Calculated properties

Calculations on Sc_Lu in C3Lu2N6 [R-3c, #167] (1 out of 8) with hybrid DFT (HSE06) yield a calculated widest gap near the Fermi level of 5.140 eV and a calculated gap between filled and empty levels of 5.140 eV. Calculations on CoFe4IrSi2 [P-4m2, #115] with HSE12s yield a density of states within about 0.4 eV of the Fermi level of 0.312 states/eV per atom, a spin polarisation near the Fermi level of -20.21 % and a largest spin moment on one atom of 3.316 μB. Calculations on neutral V_Hg (site 1 of 2) in Cd2HgSeTe2 [P3m1, #156] (36-atom host supercell) with DFT (PBEsol) (remark: doubtful) yield a net spin moment of the cell of 0.241 μB and a largest spin moment on one atom of 0.039 μB. Calculations on a neutral Al-on-Ir antisite (8-fold site) in TaIr5Al4 [P4/mmm] (40-atom cell, from the pure elements) with SCAN+rVV10 (remark: doubtful: it includes the strain energy of another functional's geometry) yield a formation energy of 2.56 eV. With hybrid DFT (HSE06), we obtain for AlTe2Y6 [P-62m, #189] a density of states within about 0.4 eV of the Fermi level of 0.988 states/eV per atom. With mBEEF, we obtain for a (110)-oriented surface of TiW3 [Fm-3m, #225] (slab thickness = 8.9 Å) (remark: doubtful: it includes the strain energy of another functional's geometry) a surface energy of 2.96 J/m2. With hybrid DFT (HSE06), we obtain for In_Al (5-fold site) in Al6CaPt4 [P-6m2, #187] (1 out of 18) a substitution energy of 1.09 eV. With DFT (PBEsol), we obtain for a (110)-oriented surface of ordered W0.4Mo0.6 [I4/mmm, #139] (slab thickness = 4.4 Å) a calculated band gap of 0.00 eV. With hybrid DFT (HSE06), we obtain for a sheet of Sn2HfF8 [C2/m] (2 layers) a calculated smallest direct gap of 5.619 eV. With HISS, we obtain for a sheet of Pt2S4Te2V [C2/m, #12] (2 ML) a density of states within about 0.2 eV of the Fermi level of 0.055 states/eV per atom and a largest spin moment on one atom of 1.827 μB. With hybrid DFT (HSE06), we obtain for SnPb6GeSe8 [Cm] (remark: doubtful: it includes the strain energy of another functional's geometry) an energy of mixing from Pb3GeSe4 and SnPb3Se4 in the C2/m structure of -0.322 meV/atom. Calculations on neutral Hf_i in C3Hf2Ta2 [P-1, #2] (35-atom host supercell) with DFT (r2SCAN) yield a largest shift of a host atom of 0.482 Å.